Simulation summary

gaseous GeF3Cl, name: chlorotrifluorogermane | r²SCAN-D4//ωB97X-D3(BJ) (remark: this method's mean absolute error is over its lab check's limit) | vertical IE: 13.07 eV
TaN(101̄1) surface reaction Ta(NH₃)I₂* → Ta(NH₃)I* + I* (ε phase, N-terminated slab) | harmonic transition-state theory on optB88-vdW//rev-vdW-DF2 (remark: the same calculation in rev-vdW-DF2 missed its lab check on barriers) | log₁₀ of the forward rate constant kf (s⁻¹) at 200 °C: 12.5 | log₁₀ of the forward rate constant kf (s⁻¹) at 300 °C: 12.5 | log₁₀ of the forward rate constant kf (s⁻¹) at 400 °C: 12.6 | log10 of the reverse rate coefficient in s⁻¹ per surface site at 300 °C, for unit coverages of the reacting species: 11.0
quartz (SiO₂) (P3₂21, #154), (Mg_Si–Vac_O) defect complex, charge -1, spin 1/2, about C1 symmetry, nucleus: Mg with 3 O at 1.82 to 1.85 Å, part of the defect, 3.22 Å from the atom with the most spin | PBEsol on HSE06 geometries | CQ(²⁵Mg): 29.9 MHz | site spin magnetisation (Voronoi-cell integration): 0.086 electrons
H at the (20-21)[1-210] symmetric tilt grain boundary in hcp Ru, interstitial, 4.18 solute atoms per nm² | r²SCAN | smallest distance between an hydrogen atom and any ruthenium atom: 1.92 Å | Q_Bader of solute H: -0.21 e | normal expansion relative to the clean grain boundary: 0.06 Å